{"formula": "rhombohedral KTlCa2Br6", "sg": "R3", "case": "lattice parameters set to KTlPb2Br6 values", "xc": "HSE06", "mean distance to the nearest neighbour [Å]": 3.057, "mean distance from the Ca site to its 6 nearest neighbours [Å]": 2.981}
{"formula": "tetragonal CoNi2Sn", "sg": "P4/mmm", "xc": "PBEsol", "net moment [μB/atom]": 0.3}
{"formula": "tetragonal NpSbTe", "sg": "P4/nmm", "xc": "PBEsol", "density [g/cm³]": 10.16, "mean distance to the nearest neighbour [Å]": 3.069, "lattice constant a [Å]": 4.250, "lattice constant c [Å]": 8.801, "mean distance from the Np site to its 9 nearest neighbours [Å]": 3.166}
{"formula": "hexagonal Fe6CoNi", "sg": "P-6m2", "xc": "PBEsol", "density of states within about 0.2 eV of the Fermi level [states/eV per atom]": 1.337, "largest spin moment on one atom [μB]": 0.821}
{"formula": "tetragonal CrFe2Ru", "sg": "I4/mmm", "xc": "PBEsol+DMFT", "largest lasting moment of a d shell in the paramagnet [μB]": 0.654, "largest instantaneous moment of a d shell [μB]": 2.058, "mass enhancement of the quasiparticles": 1.734}
{"formula": "trigonal Zn2In2S2Se3", "sg": "P-3m1", "xc": "rev-vdW-DF2", "remark": "doubtful: the gap is so narrow that the bands may be inverted", "mean electron mass [m_e]": 0.08}
{"formula": "monoclinic RbAsI4O12", "sg": "C2", "xc": "SOGGA", "calculated band gap [eV]": 3.1}
{"formula": "PdS2Br6", "sg": "P-1", "case": "at 2 GPa", "xc": "r²SCAN+rVV10", "longest distance from S to its first shell of neighbours [Å]": 2.298, "change in volume [%]": -9.287}
{"formula": "trigonal Li2SiF6", "sg": "P321", "xc": "r2SCAN", "energy of formation [eV/atom]": -3.4, "experiment": "formation enthalpy = -688.1 kcal/mol, or -3.315 eV/atom (298 K)"}
{"formula": "rhombohedral NiCu2Sn4", "sg": "R-3m", "xc": "PET-OMat-S (machine-learned potential)", "volume [Å³/atom]": 20}
{"formula": "cubic CuNb", "sg": "Pm-3m", "xc": "PBEsol", "energy of formation [eV/atom]": 0.2}
{"formula": "tetragonal BaLaSe2F", "sg": "P4/nmm", "xc": "r2SCAN", "energy of formation [eV/atom]": -2.9}
{"formula": "Co2Al2Sn", "sg": "P-3m1", "xc": "HSE06", "density of states within about 0.2 eV of the Fermi level [states/eV per atom]": 0.428}
{"formula": "triclinic Ag4In4Se5S3", "sg": "P1", "case": "under biaxial strain of -1% in the (001) plane", "xc": "evGW0@PBEsol", "calculated smallest direct gap [eV]": 0.877}
{"formula": "Ta3NbO6", "sg": "P-1", "case": "+2.4% uniaxial strain along [100]", "xc": "HSE06", "calculated band gap [eV]": 0.9}
{"formula": "Ca2Ti2SnO8", "sg": "C2/m", "case": "+1.5% uniaxial strain along [001]", "xc": "HSE06", "longest distance from Ti to its first shell of neighbours [Å]": 2.113, "mean transverse strain [%]": -0.490}
{"formula": "monoclinic IrNi4CuAl4", "sg": "Cm", "case": "under biaxial strain of +3% in the (100) plane", "xc": "PBEsol", "lattice constant a [Å]": 13.41, "lattice constant b [Å]": 3.992, "lattice constant c [Å]": 5.179, "density [g/cm³]": 8.118, "mean distance to the nearest neighbour [Å]": 2.446, "shortest distance from Cu to its first shell of neighbours [Å]": 2.449}
{"formula": "orthorhombic PuRu2Si2", "sg": "Fmmm", "case": "under biaxial strain of +1.2% in the (001) plane", "xc": "PBEsol", "remark": "not the ground state", "density of states within about 0.4 eV of the Fermi level [states/eV per atom]": 1.752, "largest spin moment on one atom [μB]": 4.883, "energy relative to the unstrained cell [meV/atom]": 3.883, "mean in-plane stress, positive in tension [GPa]": 3.256}
{"formula": "MnZn6Ga6", "sg": "C2/m", "xc": "r2SCAN", "lattice constant a [Å]": 10.42, "lattice constant b [Å]": 7.418, "lattice constant c [Å]": 7.124, "density [g/cm³]": 6.994, "mean distance to the nearest neighbour [Å]": 2.657, "β of the conventional cell [°]": 131.7}
{"formula": "rhombohedral BaGe7P12", "sg": "R-3", "case": "under biaxial strain of -1% in the (0001) plane", "xc": "r2SCAN", "volume [Å³/atom]": 21}
{"formula": "CuPt-ordered GaP0.5As0.5", "case": "under an applied pressure of 0.5 GPa", "xc": "LDA", "remark": "without LO-TO splitting", "top optical phonon [cm-1]": 364}
{"formula": "monoclinic Mo16AgAu", "sg": "C2/m", "case": "uniaxial [100] strain of +1.6%, laterally clamped", "xc": "HSE12", "density of states within about 0.4 eV of the Fermi level [states/eV per atom]": 0.601}
{"formula": "cubic Rb2CoF6", "sg": "Fm-3m", "case": "lattice parameters set to Cs2CoF6 values", "xc": "PBEsol", "net moment [μB/atom]": 0.1}
{"formula": "cubic KYHfTiO6", "sg": "F-43m", "case": "under an applied pressure of 8 GPa", "xc": "MS1", "mean electron mass [m_e]": 0.52}